Calculated properties

formula & symmetry & measured & theory & formation enthalpy [eV/atom] \\
\hline
Nb$_6$MgO$_{16}$ & P1, triclinic & - & PBEsol & -2.70 \\
TaTiSr$_2$O$_6$ & Fm$\bar{3}$m, cubic & - & r²SCAN+rVV10 & -3.41 \\
molybdic anhydride & P31c, trigonal & MoO3 (molybdite, Pnma): formation enthalpy = -745.2 kJ/mol (298 K) & HSE06 & -1.81 \\
NiZnGa2 & P42/mnm & - & r2SCAN & -0.22 \\
Zn$_2$HgK$_2$GeTe$_6$ & C2/c, monoclinic & - & r²SCAN+rVV10 & -0.57 \\
MoLa$_3$C$_3$ & P6$_3$/m, hexagonal & - & r2SCAN & -0.22 \\
tellurium(IV) oxide & Fm$\bar{3}$m, cubic & TeO2 (P41212): formation enthalpy = -77.1 kcal/mol (298 K) & r2SCAN & -0.62 \\
CeBaN$_2$ & P6$_3$/mmc, hexagonal & - & r2SCAN & -1.28 \\